DFT results

## Si3≡Si• dangling bond near the HfSiO4/Si(001) interface, 0.5 Å into the Si from interface 2, the lower (001) face of Si against HfSiO4, total charge 0, reaction: Si-H + H2O → Si-OH + H2
r2SCAN+rVV10 results
remark: one path at one site in one model; not checked against measurements
forward barrier: 1.31 eV
reverse barrier: 1.72 eV
reaction energy (final less initial state): -0.42 eV

## threefold-coordinated Si with two Si and one O neighbours and a dangling bond, near the SiO2/Si(001) interface (model 3), 0.7 Å into the Si from interface 2, total charge -1, reaction: Si-H → H in one of that atom's back bonds
DFT-r2SCAN results
remark: one path at one site in one model; a carrier stays in the bands, so the reacting atoms have another charge; the same calculation in HSE06 missed its lab check
forward barrier: 1.87 eV
reverse barrier: 0.05 eV
reaction energy (final less initial state): 1.81 eV

## O vacancy near the SiO2 interface on the polar faces of 4H-SiC (model 3), 0.6 Å into the amorphous SiO2 from interface 1, the Si face, (0001), of 4H-SiC against SiO2, total charge 0, reaction: Si-Si + H2 → Si-H + H-Si
RPBE results
remark: one path at one site in one model; not checked against measurements
forward barrier: 2.77 eV
reverse barrier: 1.18 eV
reaction energy (final less initial state): 1.59 eV